When Fe4O11Sr4 [Pnnm, no. 58] is calculated with r2SCAN+U, the field gradient Vzz (Sr) is 2.94 ×10²¹ V/m², the field gradient's asymmetry (Sr) is 0.59, the quadrupole coupling size (Sr) is 21.7 MHz and the highest NQR line (Sr) is 3.51 MHz.

When Au4Sn2Bi3 [C2/m] is calculated with r2SCAN+rVV10, the field gradient Vzz (Sn) is -6.98 ×10²¹ V/m² and the field gradient's asymmetry (Sn) is 0.69.

When Cl6Te4Zr [P-1, no. 2] is calculated with r2SCAN+rVV10, the field gradient Vzz (Zr) is -3.32 ×10²¹ V/m², the field gradient's asymmetry (Zr) is 0.43, the quadrupole coupling size (Zr) is 14.1 MHz and the highest NQR line (Zr) is 4.10 MHz.

When Cr3GaSe8V [R3m, no. 160] is calculated with DFT-r2SCAN, the field gradient Vzz (Ga) is 0.05 ×10²¹ V/m², the field gradient's asymmetry (Ga) is 0.00, the quadrupole coupling size (Ga) is 0.188 MHz, the highest NQR line (Ga) is 0.094 MHz, the field gradient Vzz (Cr) is -0.93 ×10²¹ V/m² and the field gradient's asymmetry (Cr) is 0.86.